DFT results

bare Cu(111), C atom (bonded to H and 2 C, and to Cu of the surface) of intact adsorbed hexafluoroacetylacetone (enol), coverage 1.14 per nm² by r2SCAN ΔSCF on r2SCAN+rVV10 geometries (remark: not checked against measurements) => core-level C 1s binding-energy shift (relative to C bonded to H and 2 C in gaseous Hhfac, after adding the adsorbate-free surface's work function) -2.72 eV, initial-state part of the C 1s shift (relative to C bonded to H and 2 C in gaseous Hhfac, after adding the adsorbate-free surface's work function) 0.21 eV, final-state (screening) part of the C 1s shift (relative to C bonded to H and 2 C in gaseous Hhfac, after adding the adsorbate-free surface's work function) -2.93 eV
Al(Me-amd)(CH$_{3}$) adsorption on the Al/Co-terminated (110) surface of CoAl, Me-amd: N,N'-dimethylacetamidinate by rev-vdW-DF2 => shortest bond from adsorbate Al to surface Co 2.35 Å, shortest bond from adsorbate Al to surface Al 2.96 Å, shortest bond from adsorbate N to surface Co 2.18 Å, longest Al-C bond length within the adsorbate 2.44 Å, longest Al-N bond length within the adsorbate 2.03 Å, longest C-N bond length within the adsorbate 1.47 Å